DFT results

When Fe (Im-3m) is measured, the saturation moment per atom is 2.22 μB (bulk).
Task: estimate the WC result for elemental iron (Fe) (space group Im-3m).
Answer: magnetization M 2.0 Bohr magnetons per atom

Task: estimate the SCAN result for tungsten(VI) sulfide (WS3) (space group Pm-3m) (under 4 GPa) (remark: doubtful: it includes the strain energy of another functional's geometry).
Answer: enthalpy difference with respect to the P6/mmm structure -4.19 meV/atom